α-cristobalite SiO2(101) terminated by 4.9 non-geminal single silanol groups per nm², reaction O-Ti(C5H5)(NMe2)2* + O3 → O-Ti(NMe2)2(C5H5O3)* (oxidant's insertion; following O-H* + TiCp(NMe2)3 → O-Ti(C5H5)(NMe2)2* + HNMe2; the grafted Ti is bonded to one O of the surface), 1.63 nm² cell; HSE06-D3(BJ)//r²SCAN+rVV10 (remark: not checked against measurements; a higher saddle may lie on the way; an electron probably moves on adsorption; one determinant describes ozone poorly; the surface has already gained unpaired spins); ΔE‡ (from the adsorbed state) 1.08 eV
clean Ge(111)-2×2 adatom surface, reaction InCl3(g) → InCl2* + Cl* (dissociative adsorption; InCl2 goes to the Ge rest atom and Cl to the Ge adatom) at an adatom and the nearest rest atom (bare Ge and bare Ge), 1.66 nm² cell; HSE06-D3(BJ)//r²SCAN+rVV10 (remark: r2SCAN+rVV10 missed its lab check on barriers; the saddle may be that of another motion); ΔE‡ (from the adsorbed state) 0.28 eV; transition-state energy relative to the separated reactants -2.01 eV; Ea,rev 0.01 eV
β-Si3N4(0001) with 6.0 NH2 and 6.0 NH per nm², etch step (*N)2SiF2 + HF(g) → (*N)SiF3 + *NH (HF breaking the Si-N back bond; once the site has reacted with 1 HF; the site also has a dative bond to *NH2), 1.50 nm² cell; ωB97M-V//r²SCAN+rVV10 (remark: r2SCAN+rVV10 missed its lab check on barriers; a higher saddle may lie on the way); barrier height measured from the adsorbed state 1.09 eV; transition-state energy relative to the separated reactants 0.34 eV; reverse reaction barrier 1.30 eV
silicon (100)-(2×1) surface, dimer dangling bonds each saturated by one H, reaction Si-H* + Ni(acac)2 → Si-Ni(acac)* + Hacac (ligand exchange on a hydrogen-ended surface), 1.18 nm² cell; rev-vdW-DF2//r²SCAN+rVV10 (remark: not checked against measurements; a structure isn't fully relaxed; crowded by its periodic images); ΔE‡ (from the adsorbed state) 1.04 eV; transition-state energy relative to the separated reactants 0.38 eV; reverse reaction barrier relative to the adsorbed product state 0.47 eV